Computed values

At the hybrid DFT (HSE06) level, the (311) surface plane of blue gold (AuIn2) (d_slab = 9.9 Å) (remark: doubtful: it includes the strain energy of another functional's geometry) shows an E_surf of 0.78 J/m2. According to DFT (r2SCAN), the LuCuAs2 (100) surface [P4/nmm, No. 129] (d_slab = 7.6 Å) has an E_surf of 1.19 J/m2. At the hybrid DFT (HSE06) level, the PtPd2Ge4 (11-20) surface [R-3m, No. 166] (d_slab = 5.9 Å) (remark: doubtful: it includes the strain energy of another functional's geometry) shows an E_surf of 0.94 J/m2. According to hybrid DFT (HSE06), the (110) surface of Sr2Zn3 [Cmce] (5.0 Å film) (remark: doubtful: it includes the strain energy of another functional's geometry) has an E_surf of 0.52 J/m2. At the r2SCAN+D3(BJ) level, the ScSbO4 (001) surface [P21/c, No. 14] (d_slab = 13.2 Å) shows an E_surf of 1.76 J/m2. At the hybrid DFT (HSE06) level, the BaMn2Bi2 (101) surface [I4/mmm, No. 139] (d_slab = 4.3 Å) (remark: not the ground state; doubtful: it includes the strain energy of another functional's geometry) shows an E_surf of 0.53 J/m2. At the DFT (LDA) level, the Sc4NS (010) surface [C2/m, No. 12] (d_slab = 10.0 Å) (remark: doubtful: it includes the strain energy of another functional's geometry) shows an E_surf of 1.72 J/m2. According to DFT (r2SCAN), the Ti2Cr (101) surface [I4/mmm, No. 139] (d_slab = 11.6 Å) has an E_surf of 2.51 J/m2. According to hybrid DFT (HSE06), the Au3Sn2Bi (010) surface [P21/m, No. 11] (d_slab = 8.4 Å) (remark: doubtful: it includes the strain energy of another functional's geometry) has an E_surf of 0.45 J/m2. At the DFT (LDA) level, the (010) surface of LaCo2Zn5 [Immm] (7.2 Å film) (remark: doubtful: it includes the strain energy of another functional's geometry) shows an E_surf of 1.47 J/m2. At the DFT (r2SCAN) level, the ordered Mg0.25Zn0.75O (010) surface [P21/m, No. 11] (d_slab = 7.5 Å) shows an E_surf of 1.93 J/m2. According to DFT-PBEsol, the (0001) surface plane of lutetium oxide (Lu2O3) [R-3c, No. 167] (d_slab = 7.4 Å) has an E_surf of 1.65 J/m2. At the DFT-PBEsol level, the MgCuP (10-10) surface [P63mc, No. 186] (d_slab = 3.4 Å) shows an E_surf of 1.23 J/m2. At the MACE-MPA-0 (machine-learned potential) level, the Ba2Cu3O5 (010) surface [Immm, No. 71] (d_slab = 5.9 Å) shows an E_surf of 0.69 J/m2. According to DFT (r2SCAN), the Pb4GeTe5 (110) surface [I4, No. 79] (d_slab = 7.1 Å) has an E_surf of 0.27 J/m2. At the DFT (r2SCAN) level, the Hf2Ni2Sn (100) surface [P42/mnm, No. 136] (d_slab = 14.0 Å) shows an E_surf of 2.05 J/m2. At the DFT-PBEsol level, the Pt4Pd4Bi (100) surface [I4/mmm, No. 139] (d_slab = 4.2 Å) shows an E_surf of 1.98 J/m2. According to optB86b-vdW, the SrSnS2 (001) surface [P21/m, No. 11] (d_slab = 11.8 Å) (remark: doubtful: it includes the strain energy of another functional's geometry) has an E_surf of 0.51 J/m2. At the DFT (r2SCAN) level, the SrIrZn2 (10-10) surface [P63/mmc, No. 194] (d_slab = 3.7 Å) shows an E_surf of 1.11 J/m2. At the MS-PBEl level, the GaAl3BAs5 (11-20) surface [R3m, No. 160] (d_slab = 5.8 Å) (remark: doubtful: it includes the strain energy of another functional's geometry) shows an E_surf of 0.60 J/m2. According to PET-OMat-S (machine-learned potential), the (010) surface plane of iridium tetrafluoride (IrF4) [Fdd2, No. 43] (d_slab = 14.3 Å) has an E_surf of 0.59 J/m2. At the DFT (r2SCAN) level, the LiYbPb (11-20) surface [P-6m2, No. 187] (d_slab = 4.8 Å) shows an E_surf of 0.75 J/m2. At the HSEsol+SOC level, the CsRbOsO4 (100) surface [I-4, No. 82] (d_slab = 16.6 Å) (remark: doubtful: it includes the strain energy of another functional's geometry) shows an E_surf of 0.15 J/m2. At the DFT-PBEsol level, the BaPdSi (001) surface [P213, No. 198] (d_slab = 13.3 Å) shows an E_surf of 1.03 J/m2.